Calculated properties

formula; space group; functional; modulus of rigidity [GPa]; E [GPa]
rhodonite (MnSiO3); P-1; r²SCAN+U; 45; 118